DFT results

rVV10 run on CaO [P6_3mc] finished: lowest ω_opt(Γ) (< 0 if imaginary) = 97.76 1/cm
HSE12 run on BeMg3TeS3 [R3m] finished: elastic constant C13 = 40.60 GPa, elastic constant C33 = 105.1 GPa, elastic constant C44 = 21.06 GPa, VRH Poisson's ratio = 0.320, longitudinal wave velocity of the polycrystalline aggregate = 5.739 km/s, speed of sound (shear waves, polycrystal) = 2.955 km/s